Calculated properties

Q: What does PBE give for ScTi3N4 [Pm-3m] (remark: doubtful)?
A: The energy of mixing from ScN and TiN in the Fm-3m structure is 23.98 meV/atom.

Task: estimate the rSCAN result for ScTiN2 [#123] (remark: doubtful: it includes the strain energy of another functional's geometry).
Answer: energy of mixing from ScN and TiN in the Fm-3m structure 34.63 meV/atom